Calculated properties

[r²SCAN] tetragonal YRu2IrC [P4/mmm], 193Ir Mössbauer spectroscopy: isomer shift against Ir metal (Ir) = 0.05 mm/s
[r²SCAN] RhIrSi [F-43m], 193Ir Mössbauer spectrum: isomer shift against Ir metal (Ir) = -0.17 mm/s, quadrupole splitting (Ir) = 0.00 mm/s
[r²SCAN] orthorhombic TaVIrPt [Pmmm], 193Ir Mössbauer spectroscopy: isomer shift against Ir metal (Ir) = 0.89 mm/s
[r²SCAN] tetragonal MgIr4ZnGa2 [P4/mmm], 193Ir Mössbauer spectroscopy: isomer shift against Ir metal (Ir) = -1.04 mm/s
[r²SCAN] orthorhombic Ca3Ir2Zn3 [Pnma], 193Ir Mössbauer spectroscopy: isomer shift against Ir metal (Ir) = 1.15 mm/s
[r²SCAN] Mg2Ir2Ga [P4/mbm], 193Ir Mössbauer spectrum: isomer shift against Ir metal (Ir) = 0.29 mm/s
[r²SCAN] trigonal Mo3Mn8Ir [P3m1], 193Ir Mössbauer spectroscopy: isomer shift against Ir metal (Ir) = 0.38 mm/s
[r²SCAN] orthorhombic IrInGa2 [Cmcm], 193Ir Mössbauer spectroscopy: isomer shift against Ir metal (Ir) = -0.18 mm/s